Simulation summary

gaseous Nb(NH2)5⁺ (doublet, cation of: pentaamidoniobium) was studied in ωB97X-D3(BJ), where its zero-point energy equals 3.441 eV. gaseous La(iPrCp)2⁺ (singlet, rearranged, cation of: bis(isopropylcyclopentadienyl)lanthanum) was studied in ωB97X-D3(BJ), where its zero-point energy equals 9.251 eV. gaseous Zr(OMe)4(NH3) (name: amminetetramethoxozirconium) was studied in ωB97X-D3(BJ), where its zero-point energy equals 5.541 eV. gaseous TaBr (name: tantalum monobromide) was studied in ωB97X-D3(BJ) (remark: a ground state's spin is unsure), where its zero-point energy equals 0.017 eV and its harmonic wavenumber equals 275 cm-1. gaseous Ta(OMe)2⁻ (triplet, anion of: dimethoxotantalum) was studied in ωB97X-D3(BJ) (remark: a ground state's spin is unsure), where its zero-point energy equals 2.225 eV. Within ωB97X-D3(BJ), gaseous Fe(CO)4(NCMe)⁻ (doublet, in loosely held pieces, anion of: (acetonitrile)tetracarbonyliron) is found to have a zero-point energy of 2.147 eV. gaseous ZrCl3(OCH2CF3)⁻ (doublet, anion of: trichloro(2,2,2-trifluoroethoxo)zirconium) was studied in ωB97X-D3(BJ), where its zero-point energy equals 1.366 eV. Within ωB97X-D3(BJ), gaseous ZrBr4⁺ (doublet, cation of: zirconium tetrabromide) is found to have a zero-point energy of 0.095 eV, a lowest harmonic wavenumber of 43 cm-1 and a highest harmonic wavenumber of 376 cm-1. gaseous HfMe3⁻ (singlet, anion of: trimethylhafnium) was studied in ωB97X-D3(BJ), where its zero-point energy equals 2.674 eV. Within ωB97X-D3(BJ), gaseous GaCl3(OH2)⁻ (doublet, in loosely held pieces, anion of: aquatrichlorogallium) is found to have a zero-point energy of 0.745 eV, a lowest harmonic wavenumber of 18 cm-1 and a highest harmonic wavenumber of 3840 cm-1. Within ωB97X-D3(BJ), gaseous Si(O)HMe⁺ (doublet, cation of: hydrido(methyl)oxosilicon) (remark: the ion is at best metastable) is found to have a zero-point energy of 1.276 eV, a lowest harmonic wavenumber of 74 cm-1 and a highest harmonic wavenumber of 3173 cm-1. gaseous Al(tBu)2⁻ (singlet, anion of: bis(tert-butyl)aluminium) was studied in ωB97X-D3(BJ), where its zero-point energy equals 6.530 eV. gaseous MnO3Cl⁻ (doublet, anion of: chlorotrioxomanganese) was studied in ωB97X-D3(BJ), where its zero-point energy equals 0.297 eV, its lowest harmonic wavenumber equals 188 cm-1 and its highest harmonic wavenumber equals 1010 cm-1. Within ωB97X-D3(BJ), gaseous InMe(OMe)⁺ (singlet, cation of: methoxo(methyl)indium) is found to have a zero-point energy of 2.129 eV. Within ωB97X-D3(BJ), gaseous HfCl2 (name: hafnium dichloride) is found to have a zero-point energy of 0.049 eV. Within ωB97X-D3(BJ), gaseous Mo(NtBu)2Cl (name: bis(tert-butylimido)chloromolybdenum) is found to have a zero-point energy of 6.968 eV.